ZnSe (zinc selenide) was studied in PBE+D3(BJ), where its highest Γ-point phonon frequency of the simulation cell equals 237.7 cm⁻¹.

tetragonal InBN₂ in P4̄m2 was studied in DFT-PBEsol, where its highest Γ-point phonon frequency of the simulation cell equals 881.1 cm⁻¹.

tetragonal CsKF₂ (cesium potassium fluoride) in P4/mmm was studied in DFT-PBEsol, where its highest Γ-point phonon frequency of the simulation cell equals 202.0 cm⁻¹.

tetragonal Cs₂PdHgI₆ (cesium palladium mercury iodide) in I4/mmm was studied in SevenNet-0 (machine-learned potential), where its highest Γ-point phonon frequency of the simulation cell equals 169.4 cm⁻¹.

orthorhombic NaLi₃AgCl₃Br₂ in Imm2 was studied in DFT-PBEsol, where its highest Γ-point phonon frequency of the simulation cell equals 330.2 cm⁻¹.

Within MACE-MPA-0 (machine-learned potential), a 2D sheet of TaMoS₄ (tantalum molybdenum sulfide) is found to have a highest Γ-point phonon frequency of the simulation cell of 375.3 cm⁻¹.

Within SevenNet-0 (machine-learned potential), rhombohedral CaAlBSnO₆ in R3 is found to have a highest Γ-point phonon frequency of the simulation cell of 1068 cm⁻¹.

Within GFN1-xTB (tight binding), tetragonal Si₃Ge in P4̄m2 is found to have a highest Γ-point phonon frequency of the simulation cell of 435.9 cm⁻¹ and a mixing energy relative to Ge and Si in the Fd3̄m structure of -71.82 meV per atom.

trigonal Na₃S₂O in P3 was studied in MACE-MPA-0+D3(BJ) (machine-learned potential), where its highest Γ-point phonon frequency of the simulation cell equals 654.2 cm⁻¹ and its enthalpy of mixing ΔH_mix from the P6̄2m end members NaO and NaS equals -50.07 meV per atom.

Within MACE-MPA-0 (machine-learned potential), tetragonal Na₂K₂H₃Cl in I4/mmm is found to have a highest Γ-point phonon frequency of the simulation cell of 807.0 cm⁻¹.

cubic InN (indium nitride) in F4̄3m was studied in PET-MAD-S 1.6 (machine-learned potential), where its highest Γ-point phonon frequency of the simulation cell equals 572.0 cm⁻¹.

cubic SnGe₃Se₄ in Pm3̄m was studied in MACE-MPA-0 (machine-learned potential), where its highest Γ-point phonon frequency of the simulation cell equals 124.8 cm⁻¹.